Computed values

crystal & symmetry & theory & k²_max (thickness-shear mode) [%] & largest transverse piezoelectric stress coefficient e$_{31}$,f of a film clamped in plane [C/m²] & max. harvester FoM e$_{31}$,f²/ε [GPa] \\
\hline
Li$_2$CaGeO$_4$ & I-42m & PBEsol & 24.5 & 1.91 & 31.6 \\
KGeI$_3$ & Cc & r2SCAN+rVV10 & 31.0 & 0.91 & 5.7 \\